At the HSE06 level, a pair made of a P-on-Si substitution and a vacant Si site (P_Si–Va_Si) in 4H-silicon carbide (4H polytype, charge -2, spin 1/2, on the hexagonal site of Si and the quasi-cubic site of Si, about C1 symmetry, nucleus: C with 3 Si at 1.83 Å, with the most spin) shows a ¹³C hyperfine A-tensor eigenvalue closest to zero of 58.3 MHz, a ¹³C hyperfine tensor eigenvalue with the second-largest absolute value of 58.5 MHz, a ¹³C hyperfine tensor eigenvalue with the largest absolute value of 230 MHz and a part of the ¹³C hyperfine constant a_iso due to core-electron spin polarization of -65.6 MHz.